Calculated properties

Ca3Ni4As4 (Immm, No. 71) was studied in DFT-r2SCAN, where its formation enthalpy equals -0.83 eV atom⁻¹.

Ag2CdSnTe3S (Cm, No. 8) was studied in DFT-r2SCAN, where its bulk modulus equals 44 GPa.

MgCN2 (R-3m) was studied in DD-RSH-CAM, where its offset of the lowest direct gap above the band gap calculated with DD-RSH-CAM equals 0.66 eV.

TaBSe (P-3m1, No. 164) was studied in r2SCAN+rVV10, where its shear modulus equals 42 GPa and its Young's modulus (Y) equals 106 GPa.

Ba2MoO4 (Immm, No. 71) was studied in r2SCAN+U, where its formation enthalpy equals -2.72 eV atom⁻¹.

stannite-type Cu2CdSnSe4 was studied in r2SCAN+rVV10, where its shear modulus equals 21 GPa and its Young's modulus (Y) equals 57 GPa.

Ba4LaO5 (I4, No. 79) was studied in r2SCAN+rVV10, where its polarization contrast in reflectance at 633 nm equals 1 points.

Within Boltzmann equation in r2SCAN, α-MnS (remark: without scattering by spins) is found to have a ratio of κL in the most conductive direction to that in the least conductive at room temperature (Boltzmann transport, r²SCAN) of 1.00, a r2SCAN BTE phonon thermal conductivity κph in the direction of poorest heat conduction at room temperature of 5.88 W/m·K and an average κL (r2SCAN, 300 K) of 5.88 W/m·K.

SrCaTi2O6 (Cmcm) was studied in DFT-HSE06, where its computed minimum direct energy gap equals 3.62 eV and its computed band-gap energy (incl. SOC) equals 3.59 eV.

Within DFT-r2SCAN, MgAl2Te4 (I-4) is found to have a magnetic moment per atom of 0.00 μB/atom.

Within DFT-r2SCAN, PrAl2Si2 (P-3m1) is found to have a r2SCAN electron-phonon resistivity at room temperature in the lowest-resistivity direction, including any SOC correction of 13.03 μΩ cm.

Within r2SCANh, CaCd3O4 (Cmmm) is found to have a magnetic moment per atom of 0.00 μB/atom.

HgCd4S5 (R3m, No. 160) (temperature: 300, mass of: Hg, mass: 112.4) was studied in Boltzmann equation in r2SCAN+rVV10, with Hg's mass set to 112.4, where its κl,avg (300 K, BTE, r2SCAN, mass of one element modified) equals 2.43 W/m·K, its phonon thermal conductivity κph in the highest-κ direction at room temperature, from the Boltzmann equation with r2SCAN and a modified mass for one element equals 2.75 W/m·K, its κ_lat along the lowest-conductivity axis (T = 300 K, BTE, r²SCAN, mass of one atomic species changed) equals 1.79 W/m·K, its lattice thermal conductivity anisotropy κ_max/κ_min at room temperature with one element's mass changed (BTE, r2SCAN) equals 1.54, its mean phonon thermal conductivity of the isotopically pure crystal at room temperature from the Boltzmann transport equation in r2SCAN, with the mass of one element altered equals 2.47 W/m·K and its mean fractional linewidth ⟨Γ/ω⟩ at room temperature from the phonon BTE (r2SCAN, one element assigned a different mass) equals 3.59 %.

Within DFT-HSE06, wurtzite-stannite Cu2ZnSiS4 is found to have a computed energy gap of 2.68 eV. Experiment gives it a band gap of 3.04 eV (orthorhombic, wurtzite-derived).

brownmillerite-type Ca2MnGaO5 (Pnma, No. 62) was studied in DFT-r2SCAN (remark: the magnetic order is undecided), where its magnetic moment per atom equals 0.44 μB/atom.

RuAgSn4 (I4/mcm) was studied in r2SCAN+rVV10, where its magnetic moment per atom equals 0.00 μB/atom.

Within a calculation of effective masses (r2SCAN on HSE06's structure, without spin-orbit coupling), Pb4ZrTi3O12 (I4mm) is found to have an energy separation to the next conduction band at the CBM of 0.42 eV, a smallest separation ΔE_min to the next band for near-edge hole states of 0.00 eV, a mh* along the lightest direction of 0.50 m_e, a hole effective mass in the heaviest direction of 1.16 m_e, a depth of the highest opposite-spin valence state below the valence band maximum of 0.00 eV and an energy separation to the next band at the valence band maximum of 0.00 eV.

Within r2SCAN+rVV10, DySbTe3 (R3m) is found to have a ρ_calc of 6.67 g cm⁻³ and a decomposition energy ΔEd (compound minus competing phases) of 28 meV/atom.

Within r2SCAN+rVV10, the (001) surface of Sr2Mg(BO3)2 (C2/m, No. 12) is found to have an ionization energy of 4.18 eV.

Within DFT-r2SCAN, Al2MoO6 (P42/mnm, No. 136) is found to have a r2SCAN high-frequency relative permittivity of 5.24.

Within r2SCAN+rVV10, UHf4N6 (Cmcm, No. 63) is found to have a hyperbolic bandwidth of 0.00 eV, a chroma C* of 23, a perceptual lightness L* of 55, a redness (a*) of 20, a color coordinate b* of 10 and a minimum plasma frequency over polarization directions of 1.71 eV.

The (110) surface of AgSe6Br2 (P-1, No. 2) was studied in DFT-r2SCAN, where its surface energy per unit area equals 0.14 J/m².

Within DFT-r2SCAN, HgGa2O4 (Fd-3m, No. 227) is found to have a ρ_calc of 8.17 g cm⁻³, a decomposition energy ΔEd (compound minus competing phases) of 48 meV/atom and a crystal binding energy relative to isolated atoms of 4.06 eV atom⁻¹.

Within DFT-HSE06, MnAs2Se4 (C2/m) is found to have a computed energy gap of 1.22 eV.